formula; space group; theory; lattice thermal conductivity along a at 300 K by the Boltzmann equation in r2SCAN [W/(m K)]; lattice thermal conductivity along b at 300 K by the Boltzmann equation in r2SCAN [W/(m K)]; lattice thermal conductivity along c at 300 K by the Boltzmann equation in r2SCAN [W/(m K)]; free path beyond which half of the heat is carried at 300 K by the Boltzmann equation in r2SCAN [nm]; mean lattice thermal conductivity with one isotope of each element at 300 K by the Boltzmann equation in r2SCAN [W/(m K)]; share of the heat-carrying phonons' scattering that is by four-phonon collisions at 300 K by the Boltzmann equation in r2SCAN [%]
Sr2P2Se6; P21/c; r2SCAN+rVV10; 1.28; 1.23; 1.57; 28.7; 1.34; 6.8